Simulation summary

[r2SCAN+rVV10] Ge4Zn2O4Br3Cl (P1): cell parameter a = 6.094 angstrom, b lattice parameter = 6.726 angstrom, c-axis length = 6.992 angstrom, density = 4.897 g/cm³, mean nearest-neighbour distance = 2.145 angstrom, shortest Cl–neighbor distance in the first coordination shell = 2.438 angstrom
[r2SCAN] orthorhombic Nb2Pd (Fmmm): cell parameter a = 3.590 angstrom, b lattice parameter = 4.298 angstrom, c-axis length = 13.05 angstrom, density = 9.639 g/cm³, mean nearest-neighbour distance = 2.781 angstrom